ωB97M-V//ωB97X-D3(BJ) gives the gas-phase EI fragmentation pathway IrCl3(OH) + e⁻ → IrCl2(OH) + Cl⁺ + 2e⁻ (remark: not checked against measurements; a ground state's spin is unsure) a minimum energy thermochemically required for the reaction at 0 K of 15.24 eV.

ωB97M-V//ωB97X-D3(BJ) gives the gas-phase dissociative ionization e⁻ + Si(vinyl)Cl3 → SiCl3⁺ + C2H3 + 2 e⁻ (remark: not checked against measurements) a minimum energy thermochemically required for the reaction at 0 K of 12.11 eV.

PBE0-D3(BJ)//ωB97X-D3(BJ) gives the gas-phase dissociative electron attachment e⁻ + SnCl2(OEt) → SnCl(OEt) + Cl⁻ (remark: not checked against measurements) a minimum energy thermochemically required for the reaction at 0 K of -1.63 eV.

PBE0-D3(BJ)//ωB97X-D3(BJ) gives the gas-phase ion-pair formation e⁻ + AlMe(dmae) → Al(dmae)⁺ + CH3⁻ + e⁻ (dmae: 2-dimethylaminoethoxo) (remark: not checked against measurements) a minimum energy thermochemically required for the reaction at 0 K of 8.64 eV.

PBE0-D3(BJ)//ωB97X-D3(BJ) gives the gas-phase dissociative electron attachment e⁻ + SiMe(OH) → SiMe⁻ + OH (remark: not checked against measurements) a minimum energy thermochemically required for the reaction at 0 K of 4.15 eV.

PBE0-D3(BJ)//ωB97X-D3(BJ) gives the gas-phase EI fragmentation pathway CF4 + e⁻ → CF3 + F⁺ + 2e⁻ a minimum energy thermochemically required for the reaction at 0 K of 22.83 eV.

ωB97M-V//ωB97X-D3(BJ) gives the gas-phase EI fragmentation pathway MgBr(OH) + e⁻ → Mg(OH) + Br⁺ + 2e⁻ (remark: not checked against measurements) a minimum energy thermochemically required for the reaction at 0 K of 15.90 eV.

ωB97M-V//ωB97X-D3(BJ) predicts that the Al⁺ + NCO + 2e⁻ product channel in the electron ionization of gas-phase Al(NCO) (remark: not checked against measurements) has a minimum energy thermochemically required for the reaction at 0 K of 11.00 eV.

r2SCAN-D4//ωB97X-D3(BJ) predicts that WF2Cl3⁺ formation from gas-phase WF2Cl4 (e⁻ + WF2Cl4 → WF2Cl3⁺ + Cl + 2e⁻) (remark: not checked against measurements) has a minimum energy thermochemically required for the reaction at 0 K of 11.13 eV.

B2GP-PLYP-D3(BJ)//ωB97X-D3(BJ) predicts that the gas-phase dissociative electron attachment e⁻ + CuF(vtms) → Cu(vtms) + F⁻ (vtms: vinyltrimethylsilane) (remark: not checked against measurements) has a minimum energy thermochemically required for the reaction at 0 K of 2.51 eV.

PBE0-D3(BJ)//ωB97X-D3(BJ) gives the gas-phase dissociative electron attachment e⁻ + TaO2Br → TaOBr + O⁻ (remark: not checked against measurements; a ground state's spin is unsure) a minimum energy thermochemically required for the reaction at 0 K of 5.42 eV.

B2GP-PLYP-D3(BJ)//ωB97X-D3(BJ) gives the gas-phase dissociative ionization e⁻ + C2H2 → C2H + H⁺ + 2 e⁻ (parent molecule: acetylene) (remark: this method's mean absolute error is over its lab check's limit) a minimum energy thermochemically required for the reaction at 0 K of 19.32 eV.